Task: estimate the GGA-PBEsol result for Na2AsF5 (space group I4mm).
Answer: effective mass of electrons 1.09 m0

Q: What does TM give for CdIn2SnO6 (space group R-3)?
A: The effective mass of electrons is 0.17 m0.